Computed values

S1 Se4 Sn7 Te2 (space group R-3m) by optB88-vdW (remark: doubtful: it includes the strain energy of another functional's geometry) -> E_form -0.5 eV per atom
BaRhIrSn2 (space group P4/nmm) by HSE06 (remark: doubtful: it includes the strain energy of another functional's geometry) -> E_form -0.6 eV per atom
C3H5AuFAs (space group P2_1/m) by LDA (remark: doubtful: it includes the strain energy of another functional's geometry) -> E_form 0.0 eV per atom
Al3 As7 Ga2 In2 (space group R3m) by r2SCAN -> E_form -0.5 eV per atom
Cu1 Ni6 Os1 (space group P4/mmm) by r2SCAN (remark: doubtful: a missing or small moment may come from starting with too little spin, or none) -> E_form 0.1 eV per atom
Al5 Ga1 Ir6 (space group Cmmm) by HSE06 (remark: doubtful: it includes the strain energy of another functional's geometry) -> E_form -1.1 eV per atom
C5H8Cl8Nb2O5 (space group P2_1/c) by r²SCAN+D3(BJ)-ATM -> E_form -1.1 eV per atom
Sb1 Sc1 Te1 (space group P4/nmm) by LDA -> E_form -0.9 eV per atom